substitutional Al on Ru sites at the Σ3 (111)[1-10] STGB in CsCl-structured RuAl, solute coverage 1.62 atoms/nm²
functional: RPBE
remark: not checked against measurements
most-stable-site segregation energy, bulk RuAl same-site reference, negative when bound: -0.44 eV